Simulation summary

Ag3Pd(11-20) surface (space group P-6m2), 5.6 Å film by r2SCAN meta-GGA => density of electronic states g(E) within roughly 0.2 eV on either side of the Fermi level 0.423 states/eV per atom
CoNiPt(010) surface (space group Imm2), 9.1 Å film by vdW-DF-cx => density of electronic states g(E) within roughly 0.2 eV on either side of the Fermi level 1.339 states/eV per atom, spin polarization around the Fermi energy -67.15 %, largest local magnetic moment (spin contribution) 1.949 μB
CNZr2 (space group P4/mmm) by AM05 => density of electronic states g(E) within roughly 0.2 eV on either side of the Fermi level 0.252 states/eV per atom, average band velocity magnitude at EF 8.003 10⁵ m/s
MoGe2 (space group Pnma), (010) surface, 5.2 Å film by DFT (PBEsol) => density of electronic states g(E) within roughly 0.2 eV on either side of the Fermi level 0.518 states/eV per atom
AlAsBN (space group Cm) by DFT (PBEsol) => density of electronic states g(E) within roughly 0.2 eV on either side of the Fermi level 0.209 states/eV per atom, average band velocity magnitude at EF 8.983 10⁵ m/s
Ni2Pt(010) surface (space group P2_1/m), 6.7 Å film by DFT (PBE) => density of electronic states g(E) within roughly 0.2 eV on either side of the Fermi level 1.679 states/eV per atom, spin polarization around the Fermi energy -72.79 %, largest local magnetic moment (spin contribution) 0.901 μB
NiSi, (001) film, about 11 Å thick by DFT (PBEsol) => density of electronic states g(E) within roughly 0.2 eV on either side of the Fermi level 0.402 states/eV per atom
BiLa, thin film exposing the (001) face, about 10 Å thick by PW91 (remark: doubtful) => density of electronic states g(E) within roughly 0.2 eV on either side of the Fermi level 0.097 states/eV per atom
β-LiAl (space group Fd-3m), (110) surface, 8.9 Å film by r2SCAN meta-GGA => density of electronic states g(E) within roughly 0.2 eV on either side of the Fermi level 0.297 states/eV per atom
rock-salt LuSe (space group Fm-3m), (110) surface, 9.8 Å film by DFT (PBEsol) => density of electronic states g(E) within roughly 0.2 eV on either side of the Fermi level 0.703 states/eV per atom
VSe2 (space group P-3m1), sheet, 4 layers by DFT-LDA (remark: not the ground state) => density of electronic states g(E) within roughly 0.2 eV on either side of the Fermi level 0.770 states/eV per atom, largest local magnetic moment (spin contribution) 0.002 μB
WMoSi4 (space group Cmmm), (010) surface, 15.7 Å film by DFT (PBE) => density of electronic states g(E) within roughly 0.2 eV on either side of the Fermi level 0.321 states/eV per atom
Fe3Sn, thin film exposing the (0001) face, about 8 Å thick, with Ga for the outermost Sn by DFT (PBEsol) => density of electronic states g(E) within roughly 0.2 eV on either side of the Fermi level 0.829 states/eV per atom, spin polarization around the Fermi energy -46.86 %, largest local magnetic moment (spin contribution) 2.469 μB
GeNi2Si(010) surface (space group P2_1/m), 5.0 Å film by PW91 => density of electronic states g(E) within roughly 0.2 eV on either side of the Fermi level 0.426 states/eV per atom
bcc W(111) surface, 3.6 Å film by DFT (PBEsol) => density of electronic states g(E) within roughly 0.2 eV on either side of the Fermi level 1.682 states/eV per atom
Mo3N4W (space group P-6m2) by DFT (PBE) => density of electronic states g(E) within roughly 0.2 eV on either side of the Fermi level 0.355 states/eV per atom